{"formula": "low-density non-crystalline InGaZnO4 (mass density 4.75 g/cm³)", "case": "Zn atom (neighbours O at 1.92 and 1.94 Å; H at 1.53 Å; nearest metal Zn at 2.87 Å; 1.53 Å from the defect) at an O vacancy with one H 3.0 Å away (charge -1; as H on metal; the missing O was bonded to 2 In and 1 Zn; the metals nearest to the vacant site are In at 1.4 Å, In at 2.4 Å, Zn at 2.6 Å, Ga at 3.1 Å and In at 3.7 Å)", "xc": "r2SCAN", "remark": "not checked against measurements; a learned potential made the glass; metals trap two of the electrons, and in HSE06 such forms are almost never as stable as charge +1; without the cell's charged background, about 0.2 eV higher per unit of positive charge; with the core hole its sign may differ", "initial-state zinc 1s core-electron binding energy minus its mean value in the film without defects [eV]": -0.18, "initial-state chemical shift of the Zn 1s XPS binding energy from the same atom's defect-free value [eV]": -0.25}
{"formula": "a-In–Ga–Zn–O with cation ratio In:Ga:Zn = 5:1:6", "case": "Zn atom (bonded to 4 O; 3.74 Å from the defect) (the lower in shift of 2 such) at interstitial H (charge -1; as a hydroxyl; nearest metals Zn at 2.5 Å, Zn at 2.6 Å, Ga at 2.7 Å, In at 2.7 Å and In at 2.8 Å)", "xc": "r2SCAN", "remark": "not checked against measurements; a learned potential made the glass; it may ionize in a larger cell; metals trap two of the electrons, and in HSE06 such forms are almost never as stable as charge +1; includes a lasting rearrangement of the glass; without the cell's charged background, about 0.2 eV higher per unit of positive charge; with the core hole its sign may differ", "initial-state zinc 1s core-electron binding energy minus its mean value in the film without defects [eV]": -0.27, "initial-state chemical shift of the Zn 1s XPS binding energy from the same atom's defect-free value [eV]": -0.15}
{"formula": "monoclinic gallia", "case": "S–S defect pair (SO–SO), global-minimum configuration found for each charge state", "xc": "r2SCAN", "remark": "not checked against measurements", "lowest principal elastic dipole moment at charge +2 and EF = Ev (positive sign: defect expands the lattice) [eV]": 11.9, "P2 (principal elastic dipole components ordered P1 ≤ P2 ≤ P3, positive = expansive), q = +2, EF = E_VBM [eV]": 24.4, "highest principal component of the elastic dipole tensor, P_max (charge state +2, Fermi level at the valence band maximum, positive for expansion of the host) [eV]": 33.2}
{"formula": "Al(N(CH3)2)2I adsorbate on the Al-terminated ZrAl3(110) surface (D0₂₃ structure)", "xc": "RPBE//rev-vdW-DF2", "remark": "the same calculation in rev-vdW-DF2 missed its lab check; some starts fell apart, so it may be short-lived", "ΔE_ads (negative for stable adsorption) [eV]": -1.51, "formation energy relative to Al(s), CH4(g), NH3(g), HI(g) and H2(g) [eV]": 1.79}
{"formula": "SiH3SiH2 on Si-precovered (13.7 nm⁻²), Si-terminated NbSi2(10-12)", "case": "1.53 nm² of surface per periodic cell", "xc": "optB88-vdW//rev-vdW-DF2", "remark": "the same calculation in rev-vdW-DF2 missed its lab check on clean surfaces; an adsorbed state may be short-lived; the layer has a lower arrangement that the search missed; the clean surface was searched harder than the layer", "change in adsorption energy relative to the clean surface (positive = weaker binding) [eV]": 0.14}
{"formula": "(101) surface of α-cristobalite SiO2 bearing 2.4 trimethylsiloxy and 2.4 OH groups per square nanometer", "case": "surface O atom (bonded to H and Si, and to Ga of the adsorbate; 3.3 Å below the adsorbate-free surface's top heavy atom) beside intact adsorbed GaCl3, areal coverage of 0.61 per square nanometer", "xc": "r²SCAN ΔSCF on r²SCAN+rVV10 geometries", "remark": "its lab check passed, but had no case like this; one of several forms of this termination", "O 1s core ionization energy (relative to the vacuum level of the surface with no adsorbate, calibrated using one experimental peak) [eV]": 539.26, "XPS chemical shift of O 1s from the substrate component [eV]": 2.00, "initial-state contribution to the O 1s core-level shift relative to the substrate peak [eV]": 1.98, "screening component of the substrate-referenced oxygen 1s binding-energy shift [eV]": 0.02}
{"formula": "Si3N4 on the polar faces of GaN", "case": "Ga atom (bonded to 4 N at 1.84 to 2.03 Å; 1.8 Å from the defect's centre; 1.3 Å into the GaN from the interface at the N face (000-1) of GaN) at an N dangling bond (backed by three Ga) (charge -1; 0.8 Å into the GaN from the interface at the N face (000-1) of GaN) in a stack", "xc": "PBEsol ΔSCF on HSE06 geometries", "remark": "atoms' shifts narrowly missed their lab check; one small model of the interface", "ΔEB(Ga 2p) with respect to the mean EB inside the GaN without the defect [eV]": -0.39, "gallium 2p chemical shift excluding final-state screening, referred to the average photoemission line inside the GaN without the defect [eV]": -0.45, "Ga 2p core-level shift due to final-state screening, measured from the interior average of the GaN with the defect absent [eV]": 0.06}
{"formula": "monoclinic hafnium dioxide", "case": "Os incorporated on the Hf sublattice (OsHf), charge +1, spin 3/2, about C1 symmetry, nucleus: O with 1 Os at 2.05 Å and 3 Hf at 2.18 to 2.33 Å, 2.05 Å from the atom with the most spin", "xc": "HSE06", "¹⁷O principal hyperfine coupling constant (smallest in magnitude) [MHz]": 1.63, "intermediate-magnitude principal value of the ¹⁷O hyperfine tensor [MHz]": -5.53, "largest-magnitude principal value of the ¹⁷O hyperfine tensor [MHz]": -8.17, "core-polarization contribution to the ¹⁷O isotropic hyperfine coupling constant [MHz]": 3.00}
{"formula": "single C atom inserted into amorphous Ta50N32O18", "case": "in one cell, at the highest saddle of the easiest endless path, with nearby atoms Ta 2.02, Ta 2.03, Ta 2.16, Ta 2.20 Å away, without zero-point energy", "xc": "RPBE on rescaled r²SCAN geometries", "remark": "not checked against measurements; a cell of the glass isn't fully settled; the settled glass's own saddles weren't calculated, which makes the barrier unsure; a most stable site has a host atom moved to another place, and a lower one may have been missed; for H in metallic glasses such barriers are mostly above the measured ones; a learned potential made the glass", "diffusion activation energy ED [eV]": 3.09}
{"formula": "step in which adsorbed CHCCHCHCC and adsorbed O react to give adsorbed CCCHCHCC and adsorbed OH on Rh(100)", "xc": "rev-vdW-DF2", "transition-state C–H bond length for the bond being broken [Å]": 1.36, "length of the forming H-O bond in the transition state [Å]": 1.30, "rigid-slab imaginary frequency at the first-order saddle point, given as a positive number [cm-1]": 1563, "net atomic Bader charges summed over the adsorbate in the transition state [e]": -1.43, "ZPE correction to the forward barrier [eV]": -0.11}
{"formula": "H-covered InN(0001)-2×2 with N adatoms", "case": "reaction SiH4(g) + H* → SiH3* + H2(g) (exchange with a surface group; the molecule's Si atom gives one of its own H atoms to the leaving group, and takes the surface's) at a surface N adatom, 1.30 nm² cell", "xc": "transition-state theory on rev-vdW-DF2//r²SCAN+rVV10", "remark": "not checked against measurements; a higher saddle may lie on the way", "log10 of the rate in s⁻¹ per unoccupied site for gas-phase reactant at 1 Torr crossing the barrier at 400 °C": -7.5, "log10 of the rate in s⁻¹ per unoccupied site for gas-phase reactant at 1 Torr crossing the barrier at 550 °C": -4.7, "log10 of the rate in s⁻¹ per unoccupied site for gas-phase reactant at 1 Torr crossing the barrier at 700 °C": -2.7, "log10 of the rate coefficient in s⁻¹ for the barrier crossing out of an intermediate at 400 °C": -8.4, "log10 of the rate coefficient in s⁻¹ for the barrier crossing out of an intermediate at 550 °C": -4.0, "log10 of the rate coefficient in s⁻¹ for the barrier crossing out of an intermediate at 700 °C": -1.0}
{"formula": "gas-phase silylation reaction CuI + SiH2Cl2 → Cu(SiHCl2) + HI", "xc": "PW6B95-D3(BJ)//ωB97X-D3(BJ)", "remark": "not checked against measurements; the saddle lies below the separated products", "Δ‡H at 298 K (singlet PES, referenced to separated reactants) [kJ/mol]": 77.0}